DFT results

crystal	system	theory	remark	result
reaction cod* → cyclo[CCH2CH2CHCHCH2CH2CH]* + H* on Al/Cu-terminated θ-CuAl2(101)	cod: 1,5-cyclooctadiene	rev-vdW-DF2	not checked against measurements	reaction energy E$_{rxn}$, non-interacting separate adsorbates -0.10 eV
CHCCCHCCO(a) → CHCCCHC(a) + CO(a) on the iridium (100) surface	-	RPBE//rev-vdW-DF2	not checked against measurements	reaction energy E$_{rxn}$, non-interacting separate adsorbates -0.51 eV
the reaction CCOH* → CCO* + H* on Al/Cu-terminated η2-CuAl(001) (axes b < c < a)	-	RPBE//rev-vdW-DF2	not checked against measurements	reaction energy E$_{rxn}$, non-interacting separate adsorbates -0.85 eV
the reaction CH3C(O)CHC(CH2)O* + O* → CH2C(O)CHC(CH2)O* + OH* on Rh(100)	-	r2SCAN+rVV10//rev-vdW-DF2	not checked against measurements	reaction energy E$_{rxn}$, non-interacting separate adsorbates -0.54 eV
reaction Co(cyclo[C(CHCH3)CHCHCHCH])(EtCp)* → Co(EtCp)* + cyclo[C(CHCH3)CHCHCHCH]* on Co(0001)	-	RPBE//rev-vdW-DF2	this method puts whole depositions too far uphill; an adsorbate's ring lies on the surface, and has nearly left its metal	reaction energy E$_{rxn}$, non-interacting separate adsorbates -1.50 eV
Ru(10-10) with 1.1 Cl/nm² on the terrace	etch step *RuO3 + *Cl → RuO3Cl(g) (the Ru is an adatom, and takes Cl from the terrace), 0.92 nm^2 surface supercell	RPBE//r2SCAN+rVV10	not checked against measurements; its electronic state is in doubt; r2SCAN+rVV10's magnetism here may be an artefact; the open-shell product is less sure	reaction energy including product desorption 5.87 eV; energy change on desorption of the gaseous product 5.61 eV
surface step AlH3Cl* + RuCl3* → RuHCl3* + AlH2Cl* on the Al/Ru-terminated (110) face of RuAl	-	r2SCAN+rVV10//rev-vdW-DF2	this method puts whole depositions too far uphill; the slab's lower magnetic state isn't used	reaction energy E$_{rxn}$, non-interacting separate adsorbates -1.17 eV
reaction Ni(EtCp)* → Ni* + (EtCp)* on Ni/Si-terminated NiSi(010) (axes b < a < c)	-	rev-vdW-DF2	this method puts whole depositions too far uphill	reaction energy E$_{rxn}$, non-interacting separate adsorbates -0.26 eV